First-principles data

When nitrogen on the oxygen site near the interface of a-Al₂O₃ on a-InGaZnO₄ (in the amorphous InGaZnO₄, 2.7 Å away from interface 2) is calculated with TASK (remark: one site in one model; shallow levels aren't counted; includes a wider rearrangement of the stack), the stable charge with the Fermi level at the VBM of amorphous InGaZnO4 is 3 e and the stable charge with the Fermi level at the CBM of amorphous InGaZnO4 is -1 e. When oxygen vacancy near the a-SiO₂/a-InGaZnO₄ interface (model 2) (at a depth of 1.7 Å in amorphous SiO₂ from interface 1, 2-fold coordinated by Si) is calculated with HSE06 (remark: one site in one model; shallow levels aren't counted; includes a wider rearrangement of the stack), the stable charge with the Fermi level at the VBM of amorphous InGaZnO4 is 2 e and the stable charge with the Fermi level at the CBM of amorphous InGaZnO4 is 0.00 e.